DFT results

gaseous YBr3, name: yttrium tribromide by ωB97X-D3(BJ) → mode 1 harmonic frequency (6 modes sorted low to high) 37 cm^-1, mode 2 harmonic frequency (6 modes sorted low to high) 51 cm^-1, mode 3 harmonic frequency (6 modes sorted low to high) 52 cm^-1, mode 4 harmonic frequency (6 modes sorted low to high) 213 cm^-1, mode 5 harmonic frequency (6 modes sorted low to high) 309 cm^-1, mode 6 harmonic frequency (6 modes sorted low to high) 309 cm^-1